{"formula": "SnPbS2", "sg": "Pmc2_1", "xc": "HSE06+D3", "magnetic moment [μB per atom]": 0.00}
{"formula": "Hf6Zn7", "sg": "R-3m", "xc": "DFT-r2SCAN", "magnetic moment [μB per atom]": 0.00}
{"formula": "LiSb3O4I2", "sg": "Amm2", "xc": "r2SCAN+rVV10", "magnetic moment [μB per atom]": 0.00}
{"formula": "Nb6KS8", "sg": "P-3", "xc": "DFT-r2SCAN", "magnetic moment [μB per atom]": 0.00}
{"formula": "ordered Ba0.5Ca0.5Cl2", "sg": "P2/c", "xc": "r2SCAN+rVV10", "magnetic moment [μB per atom]": 0.00}
{"formula": "SnHg3Li3", "sg": "R3m", "xc": "r2SCAN+rVV10", "magnetic moment [μB per atom]": 0.00}
{"formula": "SnInCa2", "sg": "Amm2", "xc": "DFT-r2SCAN", "magnetic moment [μB per atom]": 0.00}
{"formula": "ZnBeSi2As4", "sg": "I-4", "xc": "r2SCAN+rVV10", "magnetic moment [μB per atom]": 0.00}
{"formula": "ordered InSe0.5S0.5", "sg": "Pmn2_1", "xc": "r2SCAN+rVV10", "magnetic moment [μB per atom]": 0.00}
{"formula": "CuPdCa3", "sg": "R3", "xc": "DFT-r2SCAN", "magnetic moment [μB per atom]": 0.00}
{"formula": "x-dicalcium silicate", "sg": "P2_1/c", "xc": "DFT-r2SCAN", "magnetic moment [μB per atom]": 0.00}
{"formula": "TiP-type ZrAs", "sg": "P63/mmc", "xc": "r2SCAN+rVV10", "magnetic moment [μB per atom]": 0.00}
{"formula": "GaSc2C MAX phase", "xc": "DFT-r2SCAN", "magnetic moment [μB per atom]": 0.00}
{"formula": "CuBaTe2", "sg": "P4/nmm", "xc": "DFT-r2SCAN", "magnetic moment [μB per atom]": 0.00}
{"formula": "NiSc2Si3", "sg": "Amm2", "xc": "DFT-r2SCAN", "magnetic moment [μB per atom]": 0.00}
{"formula": "NiCaO3", "sg": "P6_3/mmc", "xc": "r2SCAN+U", "magnetic moment [μB per atom]": 0.00}
{"formula": "Mg2GeSe4", "sg": "Pnma", "xc": "r2SCAN+rVV10", "magnetic moment [μB per atom]": 0.00}
{"formula": "thortveitite-type calcium pyroarsenate", "xc": "r2SCAN+rVV10", "magnetic moment [μB per atom]": 0.00}
{"formula": "TbCsS2", "sg": "P6_3/mmc", "xc": "DFT-r2SCAN", "remark": "4f moments left out", "magnetic moment [μB per atom]": 0.00}
{"formula": "Co2CaO4", "sg": "I4_1/a", "xc": "r2SCAN+U", "magnetic moment [μB per atom]": 0.00}
{"formula": "Ca2TlCl5", "sg": "P2_1/c", "xc": "optB88-vdW", "magnetic moment [μB per atom]": 0.00}
{"formula": "CoHfAs", "sg": "Pnma", "xc": "DFT-r2SCAN", "magnetic moment [μB per atom]": 0.00}
{"formula": "Mn15Ni16Pd", "sg": "Fm-3m", "xc": "DFT-r2SCAN", "magnetic moment [μB per atom]": 2.25}
{"formula": "Sn2Hg3Ag4Se9", "sg": "P1", "xc": "HSE06+D3", "magnetic moment [μB per atom]": 0.00}